Simulation summary

hexagonal Nb₂VCo (space group P6̄m2, #187) / r2SCAN / magnetic moment 0.00 μB per atom
hexagonal NbBS (space group P6₃/mmc, #194) / r²SCAN+rVV10 / magnetic moment 0.00 μB per atom
orthorhombic ScHfGe₄ (space group Amm2, #38) / r2SCAN / magnetic moment 0.00 μB per atom
hexagonal NaSrN (space group P6̄2m, #189) / r2SCAN / magnetic moment 0.00 μB per atom